- monoclinic hafnium dioxide (P2<sub>1</sub>/c), Nb<sub>Hf</sub>–V<sub>O</sub> pair, charge -2, spin 1/2, on the O site with 4 Hf at a mean 2.20 Å, about C1 symmetry, nucleus: O with 2 Hf at 2.01 to 2.02 Å and 1 Nb at 2.08 Å, 2.08 Å from the atom with the most spin: r2SCAN on HSE06 geometries (remark: in a test radical the isotropic part was over 25% off the all-electron value) ¹⁷O isotropic hyperfine coupling constant -7.88 MHz, uniaxial hyperfine constant b of the oxygen-17 nucleus (A∥ = a + 2b) -5.53 MHz